Simulation summary

According to PBEsol on HSE06 geometries, N_{Ga} in wurtzite gallium nitride (space group P6_3mc) (charge -2, spin 1, about C1 symmetry, nucleus: Ga with 4 N at 1.91 to 1.94 Å, 2.72 Å from the atom with the most spin) (remark: the state is in doubt; the ground state is unsure) has a ⁶⁹Ga quadrupole coupling constant of 22.5 MHz and a Voronoi spin population of the atom of 0.056 electrons.

At the B3LYP-D4/C-PCM with no outer waters level, [Sn(C6H4O2)(OH)3(H2O)]⁻(aq) (octahedral, singlet, ligand bound by 2 phenolic O; ligand, in any protonation state: catecholate) shows an O–H distance for the bond involving the most positive hydrogen atom of 0.972 angstrom, a vibrational ZPE of 391.3 kJ/mol and a tin coordination number (CN) of 6.

According to r2SCAN on HSE06 geometries, the S_{N}–Ti_{Al} pair in 2H-aluminum nitride (charge 0, spin 1, about C3v symmetry, nucleus: Al with 3 N at 1.85 to 1.87 Å and 1 S at 2.20 Å, 3.76 Å from the atom with the most spin, mean of 3 alike) (remark: the isotropic part lacks core polarization) has an isotropic ²⁷Al HFCC of 13.7 MHz and a ²⁷Al anisotropic hyperfine constant b (A∥ = a + 2b) of 1.19 MHz.

According to r2SCAN+rVV10, the etch step (*O)3SiF + HF(g) + H2O(g) → (*O)2SiF2 + *OH + H2O(g) (HF breaking the Si-O back bond, with H2O as the proton's relay; once the site has reacted with 1 HF) on bare α-quartz SiO2(0001), closed by siloxane bridges (1.44 nm² cell) (remark: not checked against measurements) has a co-adsorption energy of the two reactant molecules (negative if bound) of -0.92 eV, a ΔE_rxn with reactants and products at infinite separation of 0.12 eV, a rxn energy (sep. reactants → sep. products, best site found) of -0.41 eV and a ΔE_rxn from isolated reactants to adsorbed products (before desorption) of -0.42 eV.

According to rev-vdW-DF2, C2H6 adsorbed on bare TiN(111), ending in Ti (coverage 1.08 per nm², reacted: split into C2H2 (on Ti) and 4 × H (on Ti), 4 C-H bonds opened) (remark: the same calculation in r2SCAN+rVV10 missed its lab check; other products may be lower) has a reactive adsorption energy from the gas (negative if exothermic) of -5.39 eV.

According to DD-r2SCAN, N on O's site in alpha-quartz GeO2 (space group P3121) (net spin 1 μB at charge +2 and 2 μB at charge +1, in a metastable form at charge +1) (remark: it has rearranged away from the named sites; the same atoms are lower as another defect; such values missed their lab check) has a reorganization energy in charge state +2, from the optimized geometry of charge state +1 of 2.03 eV, a HR factor, q = +2, starting at the q = +1 geometry of 86, an effective vibrational quantum ħΩ at charge +2 along the generalized coordinate Q between charge states +2 and +1 of 21 meV, a reorganization energy in charge state +1, from the optimized geometry of charge state +2 of 2.34 eV, a HR factor, q = +1, starting at the q = +2 geometry of 140 and an effective vibrational quantum ħΩ at charge +1 along the generalized coordinate Q between charge states +2 and +1 of 15 meV.

According to HSE06, Al on Si's site next to C on Si's site in 3C-SiC (space group F-43m) (3C polytype, charge 0, spin 1/2, about Cs symmetry) has a combined contribution of all aluminum atoms to the net spin magnetisation of 0.06 electrons, a combined contribution of all carbon atoms to the net spin magnetisation of 0.91 electrons and a combined contribution of all silicon atoms to the net spin magnetisation of 0.04 electrons.

According to r2SCAN ΔSCF on r2SCAN+rVV10 geometries, a C atom (in C6H8Ru; bonded to 2 H and 2 C; one of 2 alike) of reacted (benzene)(1,3-cyclohexadiene)ruthenium (split into C6H8Ru (on O and Ru) and C6H6 (with no bond to the surface)) on Ru(0001)-(2×2) with 0.25 ML of O in hcp sites (areal coverage of 0.99 per square nanometer) (remark: its lab check passed, but had no case like this; other products may be lower) has a binding energy of the C 1s photoemission line (zero at the Fermi level, calibrated using one measured line) of 284.87 eV.

At the r2SCAN+rVV10 level, a gain peak (mostly the O-H stretch of hydrogen-bonded OH bonded to two Zn) in the infrared difference spectrum (after less before, reacting groups only, field normal to the surface, 20 cm-1 line width) of the step O-H* + AlMe3 → O-AlMe2* + CH4 on amorphous InGaZnO4 surface with 6.9 OH groups per nm² (in-plane cell area of 1.2 nm²) (remark: not checked against measurements; one small patch, and a learned potential made the glass; the product may have lower forms) shows an IR intensity increase ΔI per cell, as one line of the same peak height of 24 km/mol.

At the transition-state theory on r2SCAN+rVV10 level, the etch step (*Ge)(*Si)GeCl2 → the surface without it + GeCl2(g) (GeCl2 leaving; once the site has reacted with 1 HCl) on Si0.5Ge0.5(100)-(2×1), with one Cl on each dimer atom (at the Ge that starts bonded to Cl at 2.17, Cl at 2.18, Si at 2.41 and Ge at 2.45 Å, whose 2.41 Å bond breaks, whose 2.45 Å bond breaks, 1.22 nm² cell) (remark: this method missed its lab check on barriers; includes the strain of a crowded layer; one random arrangement of the alloy; the products lie above the transition state) shows a log₁₀[k(25 °C)/s⁻¹] for the barrier-crossing step of -12.1, a log₁₀[k(250 °C)/s⁻¹] for the barrier-crossing step of -1.1 and a log₁₀[k(600 °C)/s⁻¹] for the barrier-crossing step of 4.7.

According to HSE06, a platinum atom occupying a dysprosium lattice site in Dy₂O₃ (space group Ia-3, #206) (at the 24d position, 6 × O at ⟨d⟩ = 2.28 Å) has a nearest-neighbour distance d_NN of Pt (neighbour: O), charge +3 of 1.88 angstrom, an off-center distance of the Pt dopant, charge state +3 of 0.01 angstrom, a nearest-neighbour distance d_NN of Pt (neighbour: O), charge +2 of 1.97 angstrom, an off-center distance of the Pt dopant, charge state +2 of 0.03 angstrom, a nearest-neighbour distance d_NN of Pt (neighbour: O), charge +1 of 2.06 angstrom and an off-center distance of the Pt dopant, charge state +1 of 0.08 angstrom.

According to r2SCAN ΔSCF on r2SCAN+rVV10 geometries, a surface O atom (bonded to H and Zn, and to Ti of the adsorbate; 0.7 Å above the adsorbate-free surface's top heavy atom) beside the adsorbed product of the step O-H* + Ti(OiPr)4 → O-Ti(OiPr)3* + iPrOH on hydroxylated wurtzite ZnO(0001) (5.6 bridging OH/nm²) (areal coverage of 0.92 per square nanometer) (remark: its lab check passed, but had no case like this; the slab has an unscreened polarization field; the slab's own field lowers the top's lines by roughly 0.2 eV against the substrate's; the product may have lower forms) has a BE(O 1s) relative to E_vac of the surface prior to adsorption (single-line experimental calibration) of 533.98 eV, an O 1s binding energy shift relative to the substrate peak of 0.70 eV and an O 1s CLS in the initial-state approximation, relative to the substrate peak of -0.36 eV.

At the PBEsol on r2SCAN geometries level, an extra Ag atom in amorphous Zr2Al2O7 (charge +1, Fermi level at mid-gap, mean over cells' lowest sites) (remark: not checked against measurements; a learned potential made the glass) shows an incorporation energy with respect to bulk Ag of 1.72 eV and a solution energy (atomic Ag reference) of -1.37 eV.

According to ωB97M-V/SMD//B3LYP-D4, the Si-N cleavage reaction in silicon nitride wet etching by aqueous OH⁻ (model cluster Si(NH2)2(OH)-NHSiH3) (6 additional explicit H₂O, etchant at 1 mol L⁻¹, associative reaction path) (remark: this method missed its lab check; in ωB97M-V/SMD it lies below a neighboring minimum, so is no barrier from that side) has a Gibbs energy ΔG of transition state 3 (hydrogen transfer step) with respect to infinitely separated reactants at 25 °C of -0.1 kJ/mol.

At the HSE06 ΔSCF on r2SCAN geometries level, a Zn atom (neighbours O at 1.90, 1.92, 1.96 and 2.38 Å; nearest metal Zn at 2.58 Å; 2.24 Å from the defect) at an O vacancy (charge +2; the missing O was bonded to 4 Zn; nearest metals Zn at 1.6 Å, Zn at 1.9 Å, Zn at 2.2 Å, Zn at 2.5 Å and Zn at 3.1 Å) in Ga-Zn-O in the amorphous phase (Ga:Zn at. ratio 1:5) (remark: not checked against measurements; a learned potential made the glass; includes a lasting rearrangement of the glass; without the cell's charged background, about 0.2 eV higher per unit of positive charge) shows a core-electron binding energy shift ΔCEBE of Zn 2p from the Zn mean in the defect-free film of 0.62 eV.

According to transition-state theory with Eckart tunneling on ωB97M-V//ωB97X-D3(BJ), the gas-phase protolysis Ti(CH3O)2Cl2 + CH3OH → Ti(CH3O)3Cl + HCl (remark: this method missed its lab check on rates) has a log10 k at 100 °C (high-pressure limit, k in cm³ molecule⁻¹ s⁻¹) of -16.4, a log10 k at 200 °C (high-pressure limit, k in cm³ molecule⁻¹ s⁻¹) of -16.0, a log10 k at 300 °C (high-pressure limit, k in cm³ molecule⁻¹ s⁻¹) of -15.7 and a log10 k at 400 °C (high-pressure limit, k in cm³ molecule⁻¹ s⁻¹) of -15.5.

According to r2SCAN-D4//ωB97X-D3(BJ), the reactant complex of the gas-phase abstraction Si(CH3)3(N(CH3)2) + O → Si(CH2)(CH3)2(N(CH3)2) + OH (triplet) (remark: not checked against measurements) has a relative enthalpy at 298 K (vs. separated reactants) of -62.8 kJ/mol.

According to HSE06 ΔSCF on r2SCAN+rVV10 geometries, a C atom (in C2H6N; bonded to 3 H and N; one of 2 alike) of the adsorbed product of the step Ti(NMe2)4 → Ti(NMe2)3* + NMe2* on bare InP(110) surface (areal coverage of 0.68 per square nanometer) (remark: not checked against measurements; the product may have lower forms) has a C 1s BE shift, ref. C bonded to 3 H and N in gaseous Ti(NMe2)4, averaged over 8 such atoms of -1.19 eV.

At the r2SCAN+rVV10 level, NaCl-type MgO supercell (16 f.u.) with 2 Sc substituting for Mg and 1 Mg vacancy (lowest arrangement found, stress-free, space group Fmm2, pseudocubic axes a ≤ b ≤ c) (remark: not checked against measurements; includes local shifts around the defects) shows a mean polar displacement Δ_Mg along a of 0.007 angstrom, a mean polar displacement Δ_Mg along b of 0.007 angstrom, an average c-axis polar displacement of magnesium atoms of 0.000 angstrom and an ionic polarization P_ion (nominal charges) of 0.2 μC/cm².

At the B3LYP-D4/C-PCM level, the second intermediate in the aqueous cleavage of the Si-Si bond of SiH2(SiH3)-SiH3 (a cluster model of silicon) by OH⁻ (1 further explicit water, etchant at 1 mol/L, associative path; at this point: with the bond broken and a new group on the center) shows an internuclear distance of the scissile Si–Si bond to the leaving group of 4.084 angstrom, a new Si–O bond length of 1.662 angstrom and a new bond–leaving group bond angle of 48 degrees.

At the HSE06 ΔSCF level, an Al atom (bonded to 3 O at 1.71 to 1.75 Å and 1 N at 2.05 Å; bonded to the added N; 2.1 Å into the amorphous Al2O3 from the interface) at an O vacancy with 2 N in place of 2 O beside it (charge +6; 0.1 Å into the amorphous Al2O3 from the interface) in a stack of amorphous Al2O3 film on amorphous InGaZnO4 (remark: atoms' shifts narrowly missed their lab check; one small model of the interface; includes a wider rearrangement of the stack; an unsure alignment; atoms move off their sites; the frozen core made Al's shifts 12% off in test molecules) shows an Al 2p core-level shift relative to the same atom in the defect-free structure of 2.67 eV.

At the level of a collision-limit estimate on ωB97M-V//PBE0-D3(BJ), the gas-phase reaction Rh(C5Me5)(chd) → Rh(chd) + C5Me5 (chd: 1,3-cyclohexadiene) (remark: not checked against measurements; unsure, as CCSD(T) disagrees; a structure keeps a stray imaginary mode) shows an upper limit of log10 k∞ (k∞ in s⁻¹) at 200 °C of -26.0, an upper limit of log10 k∞ (k∞ in s⁻¹) at 300 °C of -17.8 and an upper limit of log10 k∞ (k∞ in s⁻¹) at 400 °C of -12.1.

At the RPBE level, Ta self-diffusion along the Σ5 (210)[001] symmetric tilt grain boundary in bcc Ta (remark: the same calculation in r2SCAN missed its lab check) shows an activation energy for diffusion along [001] (including any defect formation energy) of 2.25 eV, an activation energy for diffusion along [1-20] (including any defect formation energy) of 1.82 eV and a change in diffusion activation energy from bulk to boundary (direction of lowest activation energy) of -1.76 eV.

According to r2SCAN molecular dynamics, one impact of a neutral 35 eV Ar atom on bare Cu(111) surface (launched straight down at a 0 K slab, toward a spot 0.1 Å from the middle of the widest space between top atoms, on a line 1.36 Å from one top Cu and 1.47 Å from a second, depths counted down from the highest host atom, negative values lying above it) (remark: one trajectory, not a mean) has a ΔE_pot(t = 1 fs) of -0.03 eV, a ΔE_pot(t = 6 fs) of 0.01 eV, a ΔE_pot(t = 11 fs) of 0.37 eV, a ΔE_pot(t = 16.1 fs) of 1.93 eV, a ΔE_pot(t = 21.4 fs) of 7.50 eV and a ΔE_pot(t = 26.3 fs) of 16.64 eV.